Calculated properties

formula  symmetry  method  result
Bi(SO4)F  C2221  hybrid DFT (HSE06)  enthalpy of formation -1.6 eV/atom
DyMn₆Al₆ intermetallic  Imm2  DFT (r2SCAN)  ρ_calc 5.37 g cm⁻³; decomposition energy ΔE_d (compound minus competing phases) 30 meV per atom; N(E_F) 0.48 per eV per atom
La2O2Br  Cmcm  r2SCAN+rVV10  atomic volume 23 Å³/atom
UON  P4/nmm  DFT (r2SCAN)  largest atomic magnetic moment 0.96 μB; magnetic polarization J 0.31 T; energy gain of the FM state over the most stable alternative spin configuration 26 meV per magnetic atom
VSbO₄  I4₁md  G0W0 from HSE06  spin-conserving E_g^dir (G0W0/HSE06) 2.70 eV; CBM spin splitting ΔE_CBM (G₀W₀/HSE06) 0.27 eV; QP energy gap E_g from HSE06-based G0W0 2.08 eV; energy separation between spin-up and spin-down valence band maxima from one-shot GW on HSE06 2.20 eV
rubidium molybdenum sulfide RbMo₃S₃  P6₃/m  r2SCAN+rVV10  magnetization M 0.0 Bohr magnetons per atom
rubidium gadolinium iodide Rb₃GdI₆  R3  DFT (PBE)  ρ_calc 3.61 g cm⁻³; decomposition energy ΔE_d (compound minus competing phases) 9 meV per atom; cohesive energy E_c 2.88 eV/atom
calcium europium niobium oxide Ca₂EuNbO₆  R3  DFT (r2SCAN)  ρ_calc 5.06 g cm⁻³; decomposition energy ΔE_d (compound minus competing phases) 23 meV per atom; cohesive energy E_c 6.18 eV/atom
FeP₂O₇  P2₁  DFT (r2SCAN)  largest atomic magnetic moment 3.30 μB; magnetic polarization J 0.38 T; energy gain of the FM state over the most stable alternative spin configuration 10 meV per magnetic atom
MnB₂O₄  I-4  r2SCAN+U, fully quasi-harmonic  mean linear CTE at 300 K (r2SCAN+U, full QHA) 4.7 ppm/°C
EuCuSeF  P4/nmm  r2SCAN+rVV10  shear elastic modulus 31 GPa; modulus of elasticity in tension 81 GPa
ReNiOs₂ intermetallic  Cmcm  DFT (r2SCAN)  magnetization M 0.0 Bohr magnetons per atom